| formula | system | theory | remark | result |
|---|---|---|---|---|
| surface of dried amorphous SiO₂, with exposed Si atoms under strain and 1.4 free OH per square nanometre | C atom (bonded to 3 H, and to Si of the surface) of intact adsorbed AlMe3, areal coverage of 0.69 per square nanometer | r²SCAN+rVV10 | one small patch, and a learned potential made the glass; the surface is metastable, as it has a lower form; partly dissociated, with a bond stretched by over 18%; at best metastable, as a reacted form is lower | shortest C–H bond length 1.09 Å; d_max(C–H) 1.10 Å; adsorbate–surface C–Si bond length 1.91 Å; height h above the top non-H atom of the adsorbate-free slab 0.7 Å |
| pristine Mo(110) | C atom (bonded to 3 H and C; one of 3 alike) of intact adsorbed AlEt3, areal coverage of 0.89 per square nanometer | r²SCAN+rVV10 | at best metastable, as a reacted form is lower | shortest C–H bond length 1.09 Å; d_max(C–H) 1.10 Å; C-C bond distance 1.53 Å; height h above the top non-H atom of the adsorbate-free slab 3.4 Å |
| pristine Ru(0001) | C atom (in C2H6N; bonded to 3 H and N; one of 2 alike) of reacted Ta(NMe2)5 (split into C8H24N4Ta (on Ru) and C2H6N (on Ru)), areal coverage of 0.99 per square nanometer | r²SCAN+rVV10 | other products may be lower | shortest C–H bond length 1.09 Å; d_max(C–H) 1.11 Å; length of the C–N bond 1.47 Å; height h above the top non-H atom of the adsorbate-free slab 2.6 Å |